{"compound": "Ca2HfBiO6", "space_group": "R3", "system": "ε = +3% along [1-100], all other strain components zero", "method": "WC", "mean density of states in a window of roughly ±0.2 eV centred on E_F [states/eV per atom]": 0.382}
{"compound": "Ca7Bi3O2", "space_group": "I4/mmm", "system": "+1.6% isotropic strain within the (001) plane", "method": "r2SCAN+D3(BJ)", "mean density of states in a window of roughly ±0.4 eV centred on E_F [states/eV per atom]": 0.416, "E(ε) − E(0) [meV atom⁻¹]": 2.882, "direction-averaged in-plane stress σ_ip (positive for tension) [GPa]": 1.114}
{"compound": "HfAsO4F", "space_group": "C2/m", "method": "SevenNet-0 (machine-learned potential)", "enthalpy of formation [eV atom⁻¹]": -2.4}
{"compound": "Sc8Ru2ZnCd", "space_group": "I4/mmm", "method": "PET-OMat-S (machine-learned potential)", "cell volume per atom [Å³/atom]": 21}